- BAsO3 (P-1): r2SCAN+rVV10 nearest neighbours (B–O) 1.37 Å, nearest neighbours (As–O) 1.79 Å
- AgCu2PuCl8 (P-1, triclinic): r2SCAN+U+rVV10 nearest neighbours (Cu–Cl) 2.25 Å, nearest neighbours (Pu–Cl) 2.58 Å, nearest neighbours (Ag–Cl) 2.61 Å
- La4PtAg (F-43m): DFT (r2SCAN) nearest neighbours (La–Pt) 2.98 Å, nearest neighbours (Ag–Ag) 3.29 Å, nearest neighbours (La–Ag) 3.42 Å
- GdAlCO (R-3m, rhombohedral): DFT (r2SCAN) nearest neighbours (Al–O) 1.81 Å, nearest neighbours (Al–C) 2.13 Å, nearest neighbours (Gd–O) 2.29 Å, nearest neighbours (Gd–C) 2.60 Å
- HfPt12Sn3 (P4/mmm): DFT (r2SCAN) nearest neighbours (Hf–Pt) 2.81 Å, nearest neighbours (Pt–Pt) 2.81 Å, nearest neighbours (Pt–Sn) 2.84 Å
- NdAsS (Pnma, orthorhombic): DFT (r2SCAN) nearest neighbours (As–As) 2.56 Å, nearest neighbours (Nd–S) 2.87 Å
- PbAt2 (R-3m, rhombohedral): r2SCAN+rVV10 nearest neighbours (Pb–At) 3.31 Å
- Ni3Au3Te8 (R-3m, rhombohedral): r2SCAN+rVV10 nearest neighbours (Ni–Te) 2.59 Å, nearest neighbours (Au–Te) 2.66 Å
- MgPt7Sb2P2 (I4/mmm, tetragonal): DFT (r2SCAN) nearest neighbours (Pt–P) 2.32 Å, nearest neighbours (Pt–Sb) 2.71 Å, nearest neighbours (Mg–Pt) 2.75 Å
- MgIn5 (Cmmm, orthorhombic): DFT (r2SCAN) nearest neighbours (In–In) 3.23 Å, nearest neighbours (Mg–In) 3.23 Å
- BaNiZrS3 (Cmcm, orthorhombic): DFT (r2SCAN) nearest neighbours (Ni–S) 2.26 Å, nearest neighbours (Zr–S) 2.56 Å, nearest neighbours (Ba–S) 3.08 Å
- NbOsSb (F-43m, cubic): DFT (r2SCAN) nearest neighbours (Nb–Os) 2.68 Å, nearest neighbours (Os–Sb) 2.68 Å